When InAlP2 (space group P-4m2) in which Mg replaces 3.12% of the In atoms (3.4×10²⁰ cm⁻³) (ordered alloy, periodically repeated neutral dopants, lattice constants fixed at the undoped r2SCAN values, no SOC) is calculated with TASK on r2SCAN geometries (remark: not checked against measurements), the E_VBM − EF of the pure host at equal hole concentration with a homogeneous compensating background charge is 0.155 eV. We ran TASK on r2SCAN geometries on ZnSe (space group F-43m) doped with N to 1.4×10²¹ cm⁻³ (6.25% substitution of Se) (neutral dopants in a periodic supercell, undoped r2SCAN lattice parameters, without SOC) (remark: not checked against measurements) and found that its penetration of the Fermi level into the valence band is 0.208 eV and its depth of the Fermi level below the CBM is 2.705 eV.